Q: What does EAM (force field) give for ZrTiCu₂ (space group No. 99) (under biaxial strain of +0.5% in the (001) plane)?
A: The E(ε) − E(0) is 0.211 meV per atom and the average in-plane stress (tensile positive) is 0.442 GPa.

Q: What does PBEsol give for Pt₅AgCu₃Al₃ (space group No. 10)?
A: The a is 5.573 Å, the cell length b is 3.563 Å, the lattice parameter c is 8.745 Å, the calculated density is 13.58 g/cc, the mean distance to the closest neighbouring atom is 2.622 Å and the angle β between the conventional lattice vectors a and c is 107.4 degrees.